First-principles data

* ordered HfSSe0.5Te0.5 (Cm, monoclinic), under +2.25% shear between [010] and [100]: LDA energy relative to the unstrained cell 0.678 meV/atom, shear stress 0.439 GPa
* WSe2 (tungsten diselenide), free-standing 2D crystal: CHGNet 0.3.0 (machine-learned potential) (remark: without LO-TO splitting) top optical phonon 271 cm⁻¹
* ordered Ge0.2Si0.8C (R3m, rhombohedral), +3% (0001) biaxial strain: PBE hole mass (harmonic mean over directions) 0.532 m_e, energy relative to the unstrained cell 31.21 meV/atom, mean in-plane stress, positive in tension 14.56 GPa
* Cd2TiGeO6 (R3), +2% biaxial strain in the (0001) plane: SevenNet-0 (machine-learned potential) volume 12.3 Å³ per atom
* cubic perovskite cesium lead bromide: SCAN theoretical smallest direct gap 1.899 eV
* BVO4 (I-4, tetragonal): r²SCAN hole mass (harmonic mean over directions) 2.472 m_e
* K2MnF6 (potassium hexafluoromanganate(IV)) (Fm-3m, cubic), lattice fixed to that of Rb2MnF6: rVV10+U largest spin moment on one atom 2.904 μB
* CoPd2Ni (P4/mmm), +1.5% biaxial strain in the (110) plane: LDA net moment 0.82 μB per atom
* ZnBi2Te4, sheet, +1.2% biaxial strain in its plane: HSE06@PBE ionization potential 5.30 eV
* zincblende cadmium selenide, [001] axis strained uniaxially by +3%: GW (G0W0 from LDA) theoretical smallest direct gap 0.955 eV [experiment: unstrained CdSe (zincblende, F-43m): band gap 1.7 eV (300 K)]
* Ga3PAs2 (P3m1, trigonal), lattice fixed to that of In3PAs2: PBEsol mean distance to the nearest neighbour 2.580 Å, mean distance from the Ga site to its 4 nearest neighbours 2.608 Å
* Sn2GeSi2 (R3m): PBE density of states within about 0.2 eV of the Fermi level 0.213 states/eV per atom
* InAlO3 (R32): r²SCAN (remark: doubtful: it includes the strain energy of another functional's geometry) energy of formation -2.52 eV per atom
* ordered InSe0.5S0.5, free-standing 2D crystal, both in-plane lattice constants changed by +2.4%: WC theoretical smallest direct gap 1.428 eV
* NbMoRuCo (Pmmm, orthorhombic), +2.4% (001) biaxial strain: LDA density of states within about 0.2 eV of the Fermi level 1.174 states/eV per atom, mean Fermi velocity 4.114 10⁵ m/s
* SnS2 (tin disulfide) (Fd-3m, cubic), [111] axis strained uniaxially by +1.6%: PBE mean electron mass 0.40 electron masses